Within HSE06, defect complex of an oxygen vacancy and an added fluorine atom near the a-HfO2/a-SiO2 heterointerface (1.2 Å from interface 1 on the amorphous HfO2 side) (remark: one site in one model; a nearby site is lower; a lower state of another sort isn't counted; a lower structure may be missing; includes a wider rearrangement of the stack; not checked against measurements) is found to have a binding energy (positive if bound) relative to interstitial F 4.7 Å into the amorphous HfO2 (Fermi level at the VBM of amorphous HfO2) of 1.99 eV.